When NaO in P6₃/mmc is calculated with PBE0, the calculated band gap is 4.63 eV.
We ran rVV10 on NiTe in R-3m (-2% uniaxial strain along [1-100]) and found that its lowest optical phonon at the zone centre (negative if imaginary) is 75.49 cm⁻¹.
We ran hybrid DFT (HSE06) on RbMgBi in P4/nmm (-2.25% biaxial strain in the (110) plane) and found that its strain normal to the (110) plane is 1.058 %.
We ran hybrid DFT (HSE06) on LiCu₂SbS₄ in I4̄2m and found that its energy of formation is -0.54 eV/atom.
We ran r²SCAN+D3(BJ)-ATM on Zn₂SnTe₄ in P4̄2m and found that its volume is 31.6 Å³/atom.
When HfTiMoPt in P4mm is calculated with rSCAN, the density of states within about 0.2 eV of the Fermi level is 0.674 states/eV per atom and the mean Fermi velocity is 3.743 10⁵ m/s.
We ran HSE06+D3(BJ) on ordered SnS₀.₅Se₁.₅ in Pm and found that its calculated smallest direct gap is 1.556 eV.
Measurements on TiB (Pnma) find a resistivity of 40 μΩ cm (293 K). Measurements on TiB (rhombic, Pnma) find a resistivity of 40 μΩ cm. When TiB in I4₁/amd is calculated with DFT (PBEsol), the resistivity from phonons at 300 K (in the basal plane) is 16.14 μΩ cm, the resistivity from phonons at 300 K (along c) is 41.78 μΩ cm, the electron-phonon coupling constant λ is 0.247 and the electrons' mean free path at 300 K is 6.706 nm.
When ScZn₂Si in P4/mmm is calculated with OFR2, the energy of formation is -0.38 eV/atom.
When CsLaSeTe in R3m is calculated with PET-OMat-S (machine-learned potential), the lowest optical phonon at the zone centre (negative if imaginary) is 47.37 cm⁻¹.
We ran rVV10 on Sn₃S₅Se in Cm and found that its volume is 24.2 Å³/atom.
When Ti₃Mo₂Si₂C₇ in R3m (biaxial ε∥ = -1.5%, (0001) plane) is calculated with HSE12, the energy relative to the unstrained cell is 6.999 meV/atom and the mean in-plane stress, positive in tension is -6.475 GPa.
We ran DFT (PBEsol) on NaYIn₂Br₆ in R3 ([0001], [112̄0] shear strain component = +5.4%) and found that its lowest optical phonon at the zone centre (negative if imaginary) is 38.10 cm⁻¹, its mean electronic relative permittivity is 4.115 and its long-wavelength refractive index (mean over directions) is 2.029.
When Pd₃AgAuSn in Pm is calculated with DFT (PBEsol), the volume is 16.1 Å³/atom.
When In₂Te₅(I) is calculated with DFT (LDA), the calculated band gap is 0.76 eV.
When ReRh₂ in Cmcm (biaxial ε∥ = -2%, (010) plane) is calculated with DFT (PBEsol) (remark: without LO-TO splitting), the top optical phonon is 292 cm-1.
When In₄Sn in C2/m is calculated with r²SCAN+SOC, the density of states within about 0.4 eV of the Fermi level is 0.446 states/eV per atom.
We ran rVV10 on ZnPSeS₂ in C2/m and found that its bulk modulus is 32 GPa.
We ran BLYP on Li₅InF₈ in I4̄m2 and found that its calculated band gap is 5.39 eV.
We ran DFT (r2SCAN) on ordered Mg₀.₄Zn₀.₆S₀.₄Se₀.₆ in R3m and found that its lattice constant a is 4.000 Å, its lattice constant c is 49.21 Å, its density is 3.987 g/cm³ and its mean distance to the nearest neighbour is 2.423 Å.
We ran hybrid DFT (HSE06) on Sc₂ZnO₄ in R3m and found that its calculated band gap is 4.50 eV.
We ran DFT (r2SCAN) on BeZn4SeTe4 in Imm2 and found that its mean electron mass is 0.15 m_e.
We ran DFT (r2SCAN) on AuIn₂Sn₂Sb in R3̄m and found that its energy of formation is 0.00 eV/atom.
We ran SCAN+rVV10 on Ni₃PdIn₈ in Pm3̄m and found that its energy of mixing from PdIn2 and NiIn2 in the Fm-3m structure is 3.687 meV/atom.